4H-SiC in P63mc, interstitial W, 4H polytype, charge +3, spin 1/2, about Cs symmetry, nucleus: C with 3 Si at 1.87 to 1.97 Å and 1 W at 1.98 Å, 1.98 Å from the atom with the most spin; PBEsol on HSE06 geometries; ¹³C isotropic hyperfine parameter a_iso -0.91 MHz; b(¹³C) (where A∥ = a + 2b) 12.0 MHz; Voronoi spin population of the atom 0.122 electrons
methylated silica glass (SiCOH) with equal numbers of methyl groups and Si atoms (simulation cell Si22C22O33H66), reaction Si-CH3 + HF → Si-F + CH4 of one molecule with one Si-CH3 bond, mean over 3 typical bonds; rev-vdW-DF2 on r2SCAN+rVV10 geometries (remark: the same calculation in r2SCAN+rVV10 missed its lab check on reaction energies; the glass is a bond-switching model); overall reaction energy from the separated molecule and glass to the reacted glass and gaseous by-product (negative if exothermic) -1.46 eV
polar orthorhombic (Pca21) ZrO2 with Y on 12.5% of the cation sites and compensating vacancies on 3.12% of the O sites, stress-free, one quasi-random Zr28Y4O62 cell, single domain, axis 1 the long one and 3 along the polarization as counted from fluorite; r²SCAN (remark: not checked against measurements; a more distorted form of the stress-free polar phase is lower); piezoelectric coefficient d33 -1.2 pm/V; piezoelectric coefficient d31 -0.2 pm/V; piezoelectric coefficient d32 -2.8 pm/V; piezoelectric coefficient d15 -0.3 pm/V; piezoelectric coefficient d24 11.0 pm/V; clamped-film piezoelectric coefficient d33,f along c -2.22 pm/V
one Ga atom on free-standing monolayer 1H-MoS2 with a vacancy of one Mo and three of its S neighbours (cut from the upper face), where it lands from below; r2SCAN+rVV10; Bader effective charge of Ga, positive for electron loss 0.51 e; Ga magnetic moment (Hirshfeld) 0.08 μ_B; total spin moment of the cell 1 μ_B; shortest gallium–sulfur distance 2.64 Å; shortest gallium–molybdenum distance 3.36 Å
H2/Ir(111), clean surface, coverage 0.98 per nm², intact; r2SCAN+rVV10 (remark: at best metastable, as a reacted form is lower in r2SCAN+rVV10); Bader charge on the adsorbate (net, positive for electron loss) -0.01 e; ΔΦ_ads -0.05 eV
the gas-phase oxidative addition Pt(CH3)2(cod) + HCl → PtH(CH3)2(cod)Cl, cod: 1,5-cyclooctadiene; ωB97X-D3(BJ); molar activation entropy from infinitely separated reactants along the singlet reaction path at 1 bar and 298 K -133.1 J/(mol K); zero-point vibrational energy contribution to the enthalpy of activation from separated reactants along the singlet path 1.2 kJ/mol
(3 NH2 + NH3)/GaN(0001) with one adsorbate atop every surface Ga, band of the N-H stretch of hydrogen-bonded NH3 bonded to Ga (the 2nd highest in wavenumber of 3 such; 3 modes per cell), 1.0 nm² cell; GGA-PBEsol (remark: not checked against measurements; the slab has an unscreened polarization field); infrared intensity per cell for polarization perpendicular to the surface 0.5 km/mol
free-standing (112) slab of tetragonal (P42/nmc) HfO2 with 8 cation layers, indexed on a 3.6 × 3.6 × 5.2 Å cell, at -1.5% biaxial strain, bare; r2SCAN+rVV10 (remark: not checked against measurements; it may have no barrier to the lower form; only metastable; the k-mesh can miss a band edge); mean electron affinity χ of the two faces, referenced to the bulk conduction band minimum 2.14 eV
ionizing electron–Fe(CO)4 collision in the gas phase that yields the Fe(CO)3 cation, a neutral CO fragment and 2 free electrons; ωB97M-V//ωB97X-D3(BJ) (remark: not checked against measurements; unsure, as CCSD(T) disagrees; a ground state's spin is unsure); 0 K thermochemical limit for the reaction 7.89 eV
an isolated pair of neutral Co and Rb atoms, lowest electronic state found, classical scattering by the repulsive part of the potential, by centre-of-mass energy; scalar-relativistic CCSD(T) (remark: not checked against measurements); σm at 100 eV 3.69 Å²; σm at 300 eV 2.35 Å²; σm at 1000 eV 1.33 Å²; σm at 3000 eV 0.678 Å²
(CH3)3CN adsorbed on Si-terminated tetragonal WSi2(112), 1.66 nm² cell; rev-vdW-DF2 (remark: not checked against measurements; the surface itself rearranges); average formation energy ΔE_form per adsorbed species at 3.6 adsorbates/nm², with gaseous CH4, NH3 and H2 as references 2.22 eV
CuAu-I ordered InGaAs2 in #115, oxygen substituting for arsenic, In and Ga in alternate (001) planes (the real alloy is mostly random), charge +1, Cs symmetry, local vibrational mode: the 2nd highest of 2; HSE06 at r2SCAN's lattice; ω_harm (64-site cell, 1 k-point) 392 cm⁻¹
one ruthenium atom on an unsupported 1H-phase NbS2 monolayer with one sulfur vacancy on the upper side; RPBE on rev-vdW-DF2 geometries (remark: not checked against measurements; a trap on the path costs more to leave; from below, a trap on the path costs more to leave); through-sheet diffusion barrier from above, starting at the landing site 1.77 eV; ΔE‡ for upward passage through the sheet, relative to the landing site on the lower face 1.53 eV
cubic gallium(III) phosphide in #216, As_Ga at the (111) intrinsic stacking fault, charge 0; r2SCAN (VASP) (remark: not checked against measurements); segregation energy at the site closest to the fault plane (negative = bound) -0.196 eV; change in the fault energy per 1% of sites (of the Ga sites, estimated for a dilute random solution) -3.8 mJ/m²
clean Au(111) surface, surface Au atom (bonded to 12 Au; 2.4 Å below the surface's top heavy atom; one of 16 alike); r2SCAN+rVV10 (remark: the real surface's full reconstruction is left out); shortest Au–Au bond length 2.88 Å; Au-Au bond length (max) 2.92 Å
amorphous SiO2 on amorphous InGaZnO4 (model 2), model's 4 O atoms bonded to two Ga, one In and one Zn in the amorphous InGaZnO4 in a stack; PBEsol on HSE06 geometries (remark: atoms' shifts narrowly missed their lab check; one small model of the interface); site-averaged O 1s XPS binding energy shift from the mean peak position inside the amorphous InGaZnO4 (initial-state approximation) 0.10 eV; lowest initial-state contribution to the oxygen 1s chemical shift from the mean peak position inside the amorphous InGaZnO4 -0.20 eV; max initial-state ΔEB(O 1s) relative to the average EB inside the amorphous InGaZnO4 0.39 eV